TaVCN (P3m1), +3% biaxial strain in the (10-10) plane; PET-OMat-S (machine-learned potential); strain energy: 37.47 meV/atom; mean in-plane stress σ∥ (positive = tensile): 18.88 GPa
GeS, atomically thin sheet, uniaxial ε = +0.75% along the shortest lattice translation; SevenNet-0 (machine-learned potential); strain energy: 0.092 meV/atom; in-plane uniaxial stress (+ tensile, − compressive): 0.098 N/m
monoclinic SnGeSSe3 (Pm, No. 6), +2.4% equibiaxial strain in (001), other strain components zero; PET-MAD-S 1.6+D3(BJ) (machine-learned potential); strain energy: 12.64 meV/atom; mean in-plane stress σ∥ (positive = tensile): 3.381 GPa
FeB-type MnB (Pnma, No. 62), +4.5% equibiaxial strain in (001), other strain components zero; PBEsol (remark: doubtful); strain energy: 61.16 meV/atom
cooperite (PtS), under +1.8% shear between [110] and [001]; PBEsol; strain energy: 0.524 meV/atom; shear stress: 0.510 GPa
V2O5, atomically thin sheet, uniaxial ε = +3% along the shortest lattice translation; PET-OMAD-S (machine-learned potential); strain energy: 5.348 meV/atom; in-plane uniaxial stress (+ tensile, − compressive): 2.071 N/m
rhombohedral LaYAl2O6 (R32, No. 155), -1.2% uniaxial deformation along [0001]; MACE-MPA-0 (machine-learned potential); strain energy: 1.656 meV/atom; uniaxial stress σ (positive in tension): -4.127 GPa
hexagonal BN, -3% uniaxial deformation along [1-100]; optB88-vdW; strain energy: 22.24 meV/atom; uniaxial stress σ (positive in tension): -26.30 GPa
tetragonal MnFe6Pt2Pd (P4mm, No. 99), uniaxially strained by +1% along [001], zero transverse strain; SevenNet-l3i5 (machine-learned potential) (remark: doubtful: it relaxed to a cell whose proportions differ from the given one's by over 8%); strain energy: 1.086 meV/atom; uniaxial stress σ (positive in tension): 2.695 GPa
orthorhombic Ta3NbO10 (Pmm2, No. 25), +2% (100) biaxial strain; PET-OMAD-S (machine-learned potential); strain energy: 14.24 meV/atom; mean in-plane stress σ∥ (positive = tensile): 8.522 GPa
MoS2, atomically thin sheet, ΔL/L0 = +1.5% along the in-plane direction orthogonal to a shortest lattice vector, other dimensions clamped; REBO (force field); strain energy: 3.098 meV/atom; in-plane uniaxial stress (+ tensile, − compressive): 2.269 N/m
Ru2PtNi (P4mm), +1.2% biaxial strain in the (001) plane; MACE-MPA-0 (machine-learned potential); strain energy: 4.305 meV/atom; mean in-plane stress σ∥ (positive = tensile): 4.068 GPa
rhombohedral CoNi3 (R-3m, No. 166), uniaxially strained by -1.5% along [0001], zero transverse strain; MEAM (force field); strain energy: 2.874 meV/atom; uniaxial stress σ (positive in tension): -5.720 GPa
γ-TiCu (P4/nmm, No. 129), +1.5% (110) biaxial strain; EAM (force field); strain energy: 4.255 meV/atom; mean in-plane stress σ∥ (positive = tensile): 2.948 GPa
cubic KLaNbRuO6 (F-43m, No. 216), +1.5% uniaxial deformation along [111]; PBEsol; strain energy: 0.538 meV/atom; uniaxial stress σ (positive in tension): 1.345 GPa
monoclinic In3Ga2AlSb6 (Cm, No. 8), +1.5% equibiaxial strain in (001), other strain components zero; PBEsol; strain energy: 4.709 meV/atom; mean in-plane stress σ∥ (positive = tensile): 1.582 GPa